| Compound | Symmetry | Case | Theory | Work function [eV] |
|---|---|---|---|---|
| MnFeGa(201) | No. 62 | - | r²SCAN | 4.10 |
| La$_{3}$MgBi$_{5}$(11-20) | No. 193 | - | r2SCAN+rVV10 | 3.75 |
| Y$_{2}$Ni$_{3}$Si$_{5}$(010) | No. 72 | NM calculation | r²SCAN | 4.31 |
| SrGaGe | P63/mmc | (10-14) surface | r²SCAN | 3.45 |
| Y$_{2}$ZrN$_{3}$(10-1) | No. 12 | - | r²SCAN | 1.65 |
| YCu$_{6}$Ge$_{2}$(113) | No. 123 | - | r²SCAN | 4.23 |
| Ti$_{6}$Ge$_{2}$C(01-14) | No. 164 | - | r²SCAN | 3.91 |
| YCoSi$_{2}$(061) | No. 63 | NM calculation | r²SCAN | 3.96 |
| MnPdGe | P-62m | (10-11) surface | r²SCAN | 4.40 |
| Li$_{2}$Cu$_{3}$(010) | No. 2 | - | r²SCAN | 2.97 |
| β-MnNi(210) | - | - | r²SCAN | 4.19 |
| Nb$_{2}$CP MAX phase(10-12) | - | - | r²SCAN | 3.50 |